chalcopyrite zinc tin phosphide (#122), (110) in-plane biaxial strain of +3%
functional: r²SCAN
volume per atom: 23.6 Å^3/atom

BaSrHgSn (F-43m)
functional: PET-OMAD-S (machine-learned potential)
volume per atom: 33.5 Å^3/atom

PbCd4S3Se2 (#44)
functional: r2SCAN+rVV10
heat of formation: -0.69 eV atom⁻¹

K5CuBi2 (#166)
functional: PBEsol
remark: doubtful
directionally averaged hole effective mass (harmonic mean): 0.832 m_0